{"compound": "diffusion of the Rh vacancy along the Σ5 (310)[001] symmetric tilt grain boundary in CsCl-type RhAl", "method": "RPBE", "remark": "not checked against measurements", "migration energy barrier in the [001] direction [eV]": 1.67, "migration energy barrier in the [1-30] direction [eV]": 3.68, "lowest-direction migration energy relative to bulk [eV]": -1.52, "migration barrier in the easiest direction minus the bulk's, plus the segregation energy [eV]": -1.77}
{"compound": "adsorbate-free Cu(100) surface", "system": "ordered monolayer of the carboxylic acid C11H5F17O2 (R-COOH → RCOO* + ½ H2, R = 1H,1H,2H,2H-perfluorodecyl), 1-molecule cell, 2.63 molecules/nm²", "method": "r2SCAN+rVV10 on rev-vdW-DF2 geometries", "remark": "this kind of calculation missed its lab check; such changes were mostly too negative", "Φ_coated − Φ_uncoated [eV]": 0.46}
{"compound": "free pair of neutral vanadium and iridium atoms", "system": "lowest state identified, spin-unrestricted SCF", "method": "scalar-relativistic ωB97M-V", "remark": "unlike r2SCAN's", "difference between the numbers of majority- and minority-spin electrons at 0.35 Å": 0.00}
{"compound": "tetragonal HfO2 in P42/nmc with Zr on 75% of cation sites, dopants filling adjacent cation planes in sequence, normal to c of the polar phase", "system": "relaxed lattice, Zr24Hf8O64 simulation cell", "method": "HSE06 on r2SCAN+rVV10 geometries", "remark": "the same calculation in r2SCAN+rVV10 missed its lab check", "energy difference from the polar Pca2_1 phase, E − E(Pca2_1) [meV per formula unit]": 43.3}
{"compound": "PtSi", "space_group": "Pnma", "system": "randomly placed Pt atoms on Si sites, 3.0 per 100 lattice sites, or 6% of the Si sites", "method": "LDA on PBEsol geometries", "remark": "the perfect host distorts too", "density of states at the Fermi level [states/(eV atom)]": 0.25}
{"compound": "a-Si3N4 surface bearing 4.3 NH2 groups and 4.3 NH groups per nm²", "system": "reaction Mo(CO)6 → Mo(CO)5* + CO at a full inhibitor layer of HCOOH (bound by HCOOH + NH2* → CHO2* + NH3; 4.3 per nm²), less one molecule per cell,, cell footprint 1.16 nm², gas pressure set to 10 Pa", "method": "transition-state theory on rev-vdW-DF2//r2SCAN+rVV10", "remark": "not checked against measurements; its edge-sharing tetrahedra may be unusually reactive; one patch of a glass that a learned potential made; the slab has a lower form; with estimated vibrations", "base-10 logarithm of the per-site net rate in s⁻¹ at 150 °C, assuming no competing reactions": -10.7, "base-10 logarithm of the per-site net rate in s⁻¹ at 250 °C, assuming no competing reactions": -8.6, "base-10 logarithm of the per-site net rate in s⁻¹ at 350 °C, assuming no competing reactions": -7.2}
{"compound": "gaseous SbH2Cl", "system": "name: chlorodihydridoantimony", "method": "PBE0-D3(BJ)//ωB97X-D3(BJ)", "remark": "not checked against measurements", "VIE [eV]": 9.85, "adiabatic ionization potential with rearrangement of the cation [eV]": 9.14, "EA_vert [eV]": 0.16, "EA (adiabatic) [eV]": 0.97, "VDE (anion) [eV]": 1.96}
{"compound": "clean (0001) surface of Ru", "system": "reaction Br* + H* → HBr (ligand's removal by adsorbed hydrogen; following HBr → Br* + H*), lateral cell area of 1.01 nm²", "method": "r2SCAN+rVV10", "remark": "not checked against measurements", "reaction energy ΔEr to the isolated products [eV]": 3.00, "ΔE_rxn (adsorbed products, before desorption) [eV]": 2.41, "product desorption energy [eV]": 0.59}
{"compound": "non-crystalline In-Zn oxide of metal composition In:Zn = 1:5", "system": "In atom (neighbours O at 2.06, 2.19, 2.21 and 2.28 Å; nearest metal Zn at 2.79 Å; 1.96 Å from the defect) with the most spin in its sphere at an O vacancy (charge +1; the missing O was bonded to 2 In and 2 Zn; nearest metals In at 2.0 Å, Zn at 2.1 Å, In at 2.5 Å, Zn at 2.6 Å and Zn at 3.4 Å)", "method": "r²SCAN", "remark": "not checked against measurements; a learned potential made the glass; it may ionize in a larger cell; this method's Ga and In couplings were 30 to 70% too small in two measured radicals; the isotropic part lacks core polarization; this form is never the stable one in HSE06", "isotropic hyperfine constant A_iso of ¹¹⁵In [MHz]": 3814, "principal ¹¹⁵In hyperfine coupling constant of least magnitude [MHz]": 3739, "second-strongest principal hyperfine coupling to the indium-115 nucleus [MHz]": 3744, "¹¹⁵In hyperfine coupling tensor principal component (largest in magnitude) [MHz]": 3960}
{"compound": "monoclinic HfO2", "system": "substitutional titanium impurity at the hafnium site (TiHf), charge +1, spin 1/2, about C1 symmetry, nucleus: O with 3 Hf at 2.03 to 2.15 Å, 2.73 Å from the atom with the most spin", "method": "HSE", "smallest-magnitude principal value of the ¹⁷O hyperfine tensor [MHz]": -0.03, "principal component of A(¹⁷O) with the second-largest magnitude [MHz]": 0.14, "¹⁷O principal hyperfine coupling constant (largest in magnitude) [MHz]": -20.8, "core-polarisation term of the isotropic ¹⁷O HFCC [MHz]": 5.75}
{"compound": "gas-phase ion-pair formation e⁻ + Zr(allyl)Cl3 → ZrCl3⁻ + allyl⁺ + e⁻", "method": "r2SCAN-D4//ωB97X-D3(BJ)", "remark": "not checked against measurements; a ground state's spin is unsure", "thermodynamic threshold (T = 0 K) [eV]": 9.59}
{"compound": "adsorbate-free Mo(110) surface", "system": "ordered monolayer of the phosphonic acid C12H24F3O3P (R-PO(OH)2 → RPO3H* + ½ H2, R = 12,12,12-trifluorododecyl), 2-molecule cell, 4.09 molecules/nm²", "method": "rev-vdW-DF2", "remark": "this kind of calculation missed its lab check; such tilts were far too large", "average inclination of the tails to the substrate normal [deg]": 45}
{"compound": "α-quartz SiO2", "system": "substitutional chromium impurity at the silicon site (CrSi), charge -2, spin 2, about C2 symmetry, nucleus: O with 1 Si at 1.55 Å and 1 Cr at 1.97 Å, 1.97 Å from the atom with the most spin, mean of 2 alike", "method": "HSE", "¹⁷O Fermi contact term [MHz]": -0.90, "¹⁷O axial hyperfine parameter b with A∥ = a + 2b [MHz]": -0.87, "¹⁷O quadrupole coupling constant [MHz]": -2.41, "electric field gradient asymmetry parameter": 0.57, "Voronoi spin population of the atom [electrons]": 0.063, "local p-channel spin population (PAW-sphere projection) [electrons]": 0.016}
{"compound": "bare TiN(100) slab", "system": "reaction GaMe3 → C3H8Ga* + H* (by C-H scission, with the H going to the surface's N; GaMe3 = trimethylgallium), slab cell with a surface area of 1.16 nm²", "method": "rev-vdW-DF2//r2SCAN+rVV10", "remark": "not checked against measurements", "reaction energy to the adsorbed products, relative to the separated reactants [eV]": 0.07}
{"compound": "an adlayer of SiH3 on Si-terminated tetragonal MoSi2(112)", "system": "1.24 nm² cell", "method": "rev-vdW-DF2", "Φ(θ = 7.3 nm⁻²) [eV]": 4.92, "Δq_Bader per adsorbate (mean, negative for electron gain) at 7.3 nm⁻² [e]": -0.01, "Φ(θ = 9.7 nm⁻²) [eV]": 4.79, "Δq_Bader per adsorbate (mean, negative for electron gain) at 9.7 nm⁻² [e]": -0.09}
{"compound": "an O vacancy in amorphous In-Zn oxide (In:Zn = 1:3)", "system": "mean over sites", "method": "DD-PBE0", "remark": "a learned potential made the glass; may be too deep; leaves out levels buried in the valence band, so may be too shallow; some of its traps are shallow in r2SCAN, and may ionise in a larger cell", "occupied defect Kohn–Sham eigenvalue relative to the CBM, charge 0 [eV]": -1.49}
{"compound": "wurtzite ZnO", "space_group": "P6_3mc", "system": "hydrogen-copper pair (H_i–Cu_Zn), charge +1, spin 1/2, about Cs symmetry, nucleus: O with 1 Cu at 1.90 Å and 3 Zn at 2.02 Å, 1.9 Å from the atom with the most spin", "method": "HSE", "local p-channel spin population (PAW-sphere projection) [electrons]": 0.099}
{"compound": "diamond cubic Si", "space_group": "Fd-3m", "system": "zinc-zinc pair (ZnSi–ZnSi), charge 0, spin 1, about D3d symmetry, nucleus: Si with 4 Si at 2.34 to 2.36 Å, 2.34 Å from the atom with the most spin, mean of 12 alike", "method": "r2SCAN on HSE06 geometries", "remark": "the ground state is unsure; probably depends on the cell's size; the isotropic part lacks core polarization", "²⁹Si a_iso [MHz]": 0.01, "axial component b of the ²⁹Si hyperfine tensor (A∥ = a + 2b) [MHz]": -0.99}
{"compound": "an isolated pair of neutral Te and Os atoms", "system": "lowest electronic state found, head-on collision, by centre-of-mass energy", "method": "scalar-relativistic MP2", "remark": "not checked against measurements; lacks spin-orbit coupling, which matters here", "r_min at 1 eV [Å]": 1.910, "r_min at 3 eV [Å]": 1.837, "r_min at 10 eV [Å]": 1.695, "r_min at 30 eV [Å]": 1.510, "r_min at 100 eV [Å]": 1.258}
{"compound": "an isolated pair of neutral Ca and Re atoms", "system": "lowest electronic state found", "method": "scalar-relativistic r2SCAN", "HOMO level at 2.2 Å separation [eV]": -3.34, "HOMO level at 2.4 Å separation [eV]": -2.90}
{"compound": "[In(H2O)6]^3+ + C4H4O5^2- = [In(C4H4O5)(H2O)3]^+ + 3 H2O (aqueous)", "system": "ligand, in any protonation state: L-malate", "method": "r2SCAN-D4/SMD//B3LYP-D4 with no outer waters", "remark": "the same calculation in ωB97M-V/SMD missed its lab check; the method's mean absolute error on like measurements is 8.8 log units", "log stability constant (log₁₀ K) at 25 °C": 19.3}
{"compound": "amorphous oxide with a metal composition of In:Ga:Zn = 1:2:1", "system": "In atom (with a share of the trapped electrons; neighbours O at 2.14, 2.17, 2.23 and 2.61 Å; nearest metal Zn at 2.66 Å; 2.4 Å from the defect) at interstitial H (charge -1; as a hydroxyl; nearest metals Ga at 2.3 Å, In at 2.4 Å, Ga at 2.6 Å, Zn at 2.6 Å and In at 2.6 Å)", "method": "LAK on r2SCAN geometries", "remark": "such values missed their lab check, which had only other elements; a learned potential made the glass; metals trap two of the electrons, and in HSE06 such forms are almost never as stable as charge +1; includes a lasting rearrangement of the glass", "C_Q(¹¹⁵In) [MHz]": -381, "quadrupolar asymmetry parameter ηQ": 0.35}
{"compound": "amorphous oxide with a metal composition of In:Ga:Zn = 10:1:1", "system": "O atom (bonded to 3 In and 1 Zn; 3.42 Å from the defect) at an O vacancy (charge 0; the missing O was bonded to 3 In; nearest metals In at 1.5 Å, In at 1.9 Å, In at 2.6 Å, In at 3.0 Å and In at 3.5 Å)", "method": "r²SCAN", "remark": "not checked against measurements; a learned potential made the glass; with the core hole its sign may differ", "O 1s binding energy shift in the initial-state approximation, relative to the O mean in the pristine film [eV]": 0.29, "initial-state contribution to the O 1s binding energy shift, referenced to the same atom with no defect present [eV]": -0.26}
{"compound": "4H-SiC", "space_group": "P63mc", "system": "interstitial Pt, net spin 1 μB at charge -1 and 0 μB at charge -2", "method": "HSE", "remark": "such values missed their lab check", "full width at half maximum of the emission band at 0 K for hole capture at charge -2 [eV]": 0.40}